Task: estimate the DFT-HSE06 result for a C dangling bond (backed by three Si) with added OH near the interface of SiO2 on the polar faces of 4H-SiC (0.9 Å deep in 4H-SiC, interface 2, C-face (000-1) 4H-SiC/SiO$_2$) (remark: one site in one model; a lower structure may be missing; this method missed its lab check).
Answer: (+1/0) charge transition level above the VBM of 4H-SiC 0.00 eV

Task: estimate the DFT-r2SCAN result for an O vacancy near the interface of Al2O3 on 4H-SiC(0001) (4.8 Å into the amorphous Al2O3 from interface 1, the Si face, (0001), of 4H-SiC against Al2O3, at a site bonded to 4 Al) (remark: one site in one model; a lower structure may be missing; the same calculation in HSE06 missed its lab check).
Answer: (+2/0) charge transition level above the VBM of 4H-SiC 1.23 eV